We ran r2SCAN meta-GGA on ScInAlN3 in P3m1 (at 4 GPa) and found that its calculated band gap is 2.10 eV.
We ran PET-OMAD-S (machine-learned potential) on CHfSeZr in P$\bar{6}$m2, No. 187 (remark: without LO-TO splitting) and found that its highest zone-center phonon frequency is 568 cm⁻¹.
We ran r2SCAN meta-GGA on Sr2SiN2F2 in P-3m1 and found that its static dielectric constant is 6.9.
We ran r2SCAN meta-GGA on GaSe in Fm-3m and found that its density is 6.032 g/cm³, its mean distance to the nearest neighbour is 2.735 Å, its lattice constant a is 5.471 Å and its mean distance from the Ga site to its 6 nearest neighbours is 2.735 Å. As measured, GaSe (phase not stated) has a density of 5040 kg/m³.